Calculated properties

r2SCAN+rVV10 predicts that orthorhombic YScO3 (100) with a monoclinic LaTaO4 (001) overlayer, coincidence cell 3 has a work of separation of 1.64 J/m², a shortest distance across of 1.98 Å and an interface dipole of 0.414 eV.
r2SCAN+rVV10 gives P63/mmc MgMoN2(10-10) on R-3m CuRhO2(11-20) a work of separation of 2.04 J/m², a shortest distance across of 1.93 Å and an interface dipole of -1.20 eV.
r2SCAN+rVV10 gives hexagonal AlTi4N3 (0001) with a W (100) [Pm-3n] overlayer a work of separation of 5.64 J/m², a shortest distance across of 2.70 Å and a contact potential of 0.209 eV.
r2SCAN+rVV10 predicts that cubic Mg2Ge (111) with a cubic BaO (100) overlayer, coincidence cell 2 has a work of separation of 0.996 J/m², a shortest distance across of 2.02 Å and an interface dipole of -2.35 eV.
a dielectric-dependent hybrid with spin–orbit coupling gives the interface of KSb0.75Ta0.25O3 with KNbO3, pseudomorphic on SrTiO3(001) (remark: this method failed a lab check: barrier for electrons) an electron barrier from the first layer into the second of -0.0479 eV.
r2SCAN+rVV10 predicts that 1L-GaSe/1L-MoTeS has a binding energy of 14.9 meV/Å², a spacing of 3.37 Å and an interface dipole of -0.105 eV.
a dielectric-dependent hybrid with spin–orbit coupling gives the interface of K0.5Ag0.5Ta0.5Nb0.5O3 with Pb0.5Ba0.5TiO3, pseudomorphic on SrTiO3(001) (remark: this method failed a lab check: barrier for electrons) an electron barrier from the first layer into the second of 0.138 eV.
r2SCAN+rVV10 with HSE06 band edges predicts that cubic Na3OCl (110) on tetragonal CuGaSe2 (110) has a valence offset (film less substrate) of 0.518 eV and a conduction offset (film less substrate) of 2.81 eV.
r2SCAN+rVV10 with HSE06 band edges gives Fm-3m Pt(100) on 6H SiC(10-10) (remark: this method failed a lab check: a barrier's change between two metals on one substrate) an electron barrier of 1.88 eV and a hole barrier of 1.03 eV.
r2SCAN+rVV10 with HSE06 band edges gives tetragonal AgAuF4 (100) on orthorhombic Ta3N5 (110) a valence offset (film less substrate) of -0.634 eV and a conduction offset (film less substrate) of -0.569 eV.
r2SCAN+rVV10 with HSE06 band edges gives cubic YPtSb (110) on tetragonal CuAlSe2 (110) a valence offset (film less substrate) of 1.52 eV and a conduction offset (film less substrate) of -0.142 eV.
r2SCAN+rVV10 with HSE06 band edges gives a cubic Cu (111) contact on trigonal Mg3Sb2 (0001) (remark: this method failed a lab check: a barrier's change between two metals on one substrate) an electron barrier of -0.232 eV and a hole barrier of 0.749 eV.
DFT-r2SCAN gives a NaCdAlF6(010) slab (space group #62) a surface energy of 0.58 J/m².
r2SCAN+rVV10 predicts that InSe (0001) [P63/mmc] with a rhombohedral Bi2Te3 (0001) overlayer has a work of separation of 0.203 J/m², a shortest distance across of 3.61 Å and an interface dipole of -0.0138 eV.
r2SCAN+rVV10 with HSE06 band edges predicts that cubic MgSc2S4 (110) on monoclinic ZrSe3 (001) has a valence offset (film less substrate) of -0.387 eV and a conduction offset (film less substrate) of 1.27 eV.
a dielectric-dependent hybrid with spin–orbit coupling gives the interface of β-Ga1.25Al0.75O3 with β-AlGaO3, pseudomorphic on β-Ga1.25Al0.75O3(001) (remark: this method failed a lab check: barrier for holes) a hole barrier from the first layer into the second of 0.0629 eV.
r2SCAN+rVV10 predicts that Im-3m Li(100) on Pnma HfSi(210) has a work of separation of 1.52 J/m², a shortest distance across of 2.42 Å and a contact potential of -1.13 eV.
r2SCAN+rVV10 with HSE06 band edges gives P212121 BaSiO3(001) on P42/mnm TiO2(110), fit 2 a valence offset (film less substrate) of -0.799 eV and a conduction offset (film less substrate) of 2.29 eV.
r2SCAN+rVV10 predicts that the Ta (110)/Ti-ended Ti2SnC (0001) interface has a work of separation of 4.66 J/m², a work of adhesion (at most twice the metal's surface energy) of 4.66 J/m², a contact angle of 51.0 degrees and a spacing of 2.46 Å.
r2SCAN+rVV10 gives Cmcm AgCuS(010) on Fd-3m C(100) a shortest distance across of 1.80 Å and an interface dipole of 0.0231 eV.
r2SCAN+rVV10 with HSE06 band edges predicts that Pbam PbZrO3(100) on P-62m SrP(10-10) has a valence offset (film less substrate) of -2.70 eV and a conduction offset (film less substrate) of -0.301 eV.
r2SCAN+rVV10 gives orthorhombic CdP2 (100) with a cubic Li (100) overlayer a shortest distance across of 2.44 Å and an interface dipole of -0.550 eV.
r2SCAN+rVV10 gives monoclinic In2Ge2O7 (111) with a tetragonal MgF2 (100) overlayer, coincidence cell 2 a work of separation of 1.29 J/m², a shortest distance across of 1.99 Å and an interface dipole of 0.237 eV.
r2SCAN with HSE06 band edges gives the HfO2–Ti3Be interface (remark: a learned potential made the glass; doubtful) a hole barrier of 4.29 eV.